DFT results

HfBi6Te2 (P-3m1)
functional: r²SCAN+rVV10
volume per atom: 35 Å³ per atom

orthorhombic Mg₂AlSbN₄ (Pmn2₁)
functional: DFT (r2SCAN)
volume per atom: 13 Å³ per atom

orthorhombic MnPdTe (Pnma)
functional: DFT (r2SCAN)
volume per atom: 20 Å³ per atom

triclinic V₈O₈(CO₂)F₈ (P1̄)
functional: r²SCAN+U
volume per atom: 12 Å³ per atom

BeMoO4 (I-4)
functional: DFT (r2SCAN)
volume per atom: 19 Å³ per atom

HfMo3O8 (P63mc)
functional: DFT (r2SCAN)
volume per atom: 12 Å³ per atom

La3Cu2GaO9 (P-3c1)
functional: r²SCAN+U
volume per atom: 12 Å³ per atom

MnFe3(PO4)4 (Pc)
functional: r²SCAN+U
volume per atom: 11 Å³ per atom

monoclinic Rb₂V₂WTeO₁₂ (C2)
functional: r²SCAN+U
volume per atom: 14 Å³ per atom

PN2H (P212121)
functional: r²SCAN+rVV10
volume per atom: 9 Å³ per atom

rhombohedral Li₁₇Mg₅Pd₇Ge₇Te₄ (R3m)
functional: r²SCAN+rVV10
volume per atom: 17 Å³ per atom

trigonal Cs₇Ag₃ (P3̄m1)
functional: DFT-PBEsol
volume per atom: 79 Å³ per atom

monoclinic Ca₄IrIn (C2/c)
functional: DFT (r2SCAN)
volume per atom: 29 Å³ per atom

trigonal SrCaScN₂ (P3m1)
functional: DFT (r2SCAN)
volume per atom: 19 Å³ per atom

tetragonal CuGaSi₂As₄ (I4̄)
functional: DFT (r2SCAN)
volume per atom: 21 Å³ per atom

trigonal CaTa₃ON₅ (P3₁)
functional: hybrid DFT (HSE06)
volume per atom: 12 Å³ per atom